When the F$_{i}$–F$_{O}$ pair in monoclinic HfO$_2$ (most stable geometry for each charge state) is calculated with DD-r²SCAN (remark: the supercell may bias an open shell's anisotropy; not checked against measurements), the lowest eigenvalue of the elastic dipole tensor in charge state -1, with the Fermi level at the VBM (positive for lattice expansion) is 0.8 eV, the elastic dipole tensor, middle principal component, q = -1, E$_F$ at VBM, positive if the defect expands the lattice is 4.1 eV and the largest principal value of the elastic dipole tensor in charge state -1 with the Fermi level at the VBM (positive for lattice expansion) is 9.0 eV.
We ran DD-r²SCAN on Y$_{i}$ in diamond cubic Si (most stable geometry for each charge state) and found that its lowest eigenvalue of the elastic dipole tensor in charge state +2, with the Fermi level at the VBM (positive for lattice expansion) is 15.4 eV, its elastic dipole tensor, middle principal component, q = +2, E$_F$ at VBM, positive if the defect expands the lattice is 16.3 eV and its largest principal value of the elastic dipole tensor in charge state +2 with the Fermi level at the VBM (positive for lattice expansion) is 16.3 eV.